Computed values

Within HSE06 hybrid DFT, indium aluminum oxide (InAl3O6) [Pna21] is found to have a theoretical E_gap of 5.18 eV.